Q: What does HISS give for O interstitial near the amorphous SiO2/amorphous InGaZnO4 interface (1.1 Å inside a-InGaZnO4 from interface 2, coordinated by 3 In (q = +2) or by 1 Ga and 2 Zn (q = -2)) (remark: one site in one model; shallow levels aren't counted; the defect moves or rebonds away from this site)?
A: The thermodynamically stable charge state with EF at the valence band maximum of amorphous InGaZnO4 is 2 e and the stable charge q with the Fermi energy at the amorphous InGaZnO4 conduction-band edge is -2 e.